- reaction Ru(CH2CHCHCH2)(PhEt)* → Ru(CH2CHCHCH)(PhEt)* + H* on Ru(10-11), PhEt: ethylbenzene: r2SCAN+rVV10//rev-vdW-DF2 (remark: this method puts whole depositions too far uphill) ΔE_rxn (species adsorbed separately) -0.11 eV